Task: estimate the r²SCAN+rVV10 result for the etch step (*Ge)2(*SiCl)SiCl → the surface without it + SiCl2(g) (SiCl2 leaving, with its neighbour's Cl; Ge in place of two of the site's Si neighbours) on Cl-terminated Si(100)-(2×1), one Cl per dimer atom (1.18 nm² supercell) (remark: for the first to leave a perfect terrace).
Answer: zero-point correction to the reaction energy (to the separated products) -0.12 eV

Q: What does r²SCAN+rVV10 give for the reaction Si2H6(g) → Si2H5* + H* (dissociative adsorption; Si2H5 goes to the Ge atom and H to the Si atom) at neighbouring atoms of two dimers in one row (bare Si and bare Ge) on clean Si(001)-2×1 (2.36 nm² cell) (remark: a state with two lone dangling bonds may have a lower, spin-polarized form)?
A: The zero-point correction to the reaction energy (from the separated reactants to the product) is 0.03 eV.

Q: What does r²SCAN+rVV10 give for the etch step (*O)2SiF2 + Cl2(g) → (*O)SiClF2 + *OCl (Cl2 breaking the Si-O back bond) on α-quartz SiO2(0001) with 9.7 geminal silanols per nm² (1.44 nm² cell) (remark: a ligand bridges two atoms, which the equation doesn't show)?
A: The zero-point correction to the reaction energy (from the separated reactants to the product) is 0.02 eV.

Task: estimate the r²SCAN+rVV10 result for the reaction H(g) + CH3* → CH2* + H2(g) (abstraction by a radical) at a surface Si atom on otherwise H-covered 4H-SiC(0001) (a neighbouring Si bears H, 0.98 nm² cell).
Answer: zero-point correction to the reaction energy (from the separated reactants to the separated products) -0.09 eV

Task: estimate the r²SCAN+rVV10 result for the etch step *RuOF2 + *F → RuOF3(g) (the Ru is an adatom, and takes F from the terrace) on Ru(0001) with 1.0×10¹⁴ F/cm² on its terrace (1.01 nm² supercell) (remark: the open-shell product is less sure).
Answer: zero-point correction to the reaction energy (to the separated products) -0.02 eV

Q: What does r²SCAN+rVV10 give for the ligand transfer F* + SiHCl(CH3)2 → Cl* + SiHF(CH3)2, which hands Cl to a top Al atom (originally bonded to 3 O and 3 F) on fluorinated α-Al2O3(0001), with 15.3 F per nm² (1.37 nm² cell) (remark: a surface atom is also pulled from its site; the product has a lower form)?
A: The zero-point correction to the reaction energy (from the separated reactants to the separated products) is -0.02 eV.

Q: What does r²SCAN+rVV10 give for the etch step Cl2(g) → Cl (on 1 Pt) + Cl (on 3 Pt) (Cl2 breaking its Cl-Cl bond) on pristine Pt(111) surface (1.07 nm² supercell) (remark: its electronic state is in doubt)?
A: The zero-point correction to the reaction energy (from the separated reactants to the product) is 0.02 eV.

Task: estimate the r²SCAN+rVV10 result for the etch step HBr(g) → Br (on 4 Cu) + H (on 2 Cu) (HBr breaking its H-Br bond) on pristine Cu(100) surface (1.01 nm² supercell).
Answer: zero-point correction to the reaction energy (from the separated reactants to the product) 0.01 eV

Task: estimate the r²SCAN+rVV10 result for the reaction Si-O + HCl → Si-Cl + H-O of one molecule with one Si-O bond in phosphorus-doped oxide (PSG) with 1 P per 8 Si (Si<sub>32</sub>P<sub>4</sub>O<sub>74</sub> cell) (one site picked for a low-lying product, d(Si–O) = 1.63 Å, ∠Si–O–Si = 137°, attacked Si bound to 4 O, leaving O to 2 Si) (remark: the glass is a bond-switching model).
Answer: zero-point correction to the reaction energy (from the free gas and the empty glass) 0.14 eV